Formula; Case; Method; Remark; Result
polar orthorhombic (Pca21) ZrO2 with Y on 6.25% of the cation sites and V on 6.25% of the cation sites; stress-free, one quasi-random Zr28Y2V2O64 cell, single domain, axis 1 the long one and 3 along the polarization as counted from fluorite; PBEsol; "not checked against measurements; functionals disagree widely"; piezoelectric constant d33,f of a clamped film (along c) -3.18 pm/V
rutile germanium(IV) oxide; vanadium atom occupying a germanium lattice site, net spin 0 μB at charge +1 and 1 μB at charge 0; r2SCAN + one-dimensional multiphonon theory with HSE06 coupling; "other routes probably dominate; such values missed their lab check badly, and real capture can be far faster"; "direct multiphonon capture cross-section at 300 K (electron capture at charge +1) 7.2e-21 cm²; direct multiphonon capture cross-section at 300 K (hole capture at charge 0) 2.8e-21 cm²"
polar orthorhombic (Pca21) Hf0.5Zr0.5O2 with Ti on 12.5% of the cation sites; (111) film at +2% biaxial strain, one quasi-random Hf14Zr14Ti4O64 cell; r2SCAN+rVV10; not checked against measurements; "lattice constant a 5.312 Å; lattice constant b 5.027 Å; lattice constant c 5.068 Å"
GaN(10-10) surface without adsorbates; recoil ejection of N from the surface, kick along the outward normal to the N atom, which has 4 N-Ga bonds to the surface and lies 0.91 Å below the highest atom, 0.99 nm² cell at 0 K, one trajectory after a recoil of 9.16 eV; r2SCAN molecular dynamics; -; "gain in potential energy (at 4.89 fs) 0.96 eV; gain in potential energy (at 10.14 fs) 2.20 eV; gain in potential energy (at 14.96 fs) 3.68 eV; gain in potential energy (at 21.94 fs) 5.50 eV; gain in potential energy (at 30.68 fs) 6.67 eV; gain in potential energy (at 42.5 fs) 7.44 eV"